DFT results

crystal	symmetry	case	theory	remark	isotropic ¹³⁹La hyperfine coupling a [MHz]	axial ¹³⁹La hyperfine coupling b (A∥ = a + 2b) [MHz]
hexagonal La<sub>2</sub>O<sub>3</sub>	P-3m1, no. 164	O-Hf pair (O<sub>i</sub>–Hf<sub>La</sub>), charge +2, spin 1/2, about C1 symmetry, nucleus: La with 8 O at 2.34 to 3.03 Å, 2.77 Å from the atom with the most spin	r2SCAN on HSE06 geometries	the isotropic part lacks core polarization	-15.8	-1.15